compound, functional, remark, thermochemical threshold energy at 0 K [eV]
the gas-phase dissociative electron attachment e⁻ + MoO2(OEt) → MoO2 + OEt⁻, PBE0-D3(BJ)//ωB97X-D3(BJ), not checked against measurements, 2.84
gas-phase dissociative electron attachment e⁻ + MoCp(NO) → MoCp⁻ + NO, r2SCAN-D4//ωB97X-D3(BJ), not checked against measurements; a ground state's spin is unsure, 2.71
polar dissociation of an isolated RuO(OH) molecule to Ru(OH)⁺ and O⁻ by electron impact, CCSD(T)//ωB97X-D3(BJ), not checked against measurements; some of this molecule's thresholds have a large triples correction; a ground state's spin is unsure, 11.75
NH₂⁻ + Cu(NH₂) fragmentation channel in DEA to gaseous Cu(NH₂)₂, PBE0-D3(BJ)//ωB97X-D3(BJ), not checked against measurements; the double hybrid and the other functionals disagree, 2.26